Simulation summary

With PBEsol, we obtain for the (11-20) surface of SrCoGe$_{2}$ (strontium cobalt germanide) (space group R-3m) (4.0 Å film) a net moment of 0.00 μB/atom.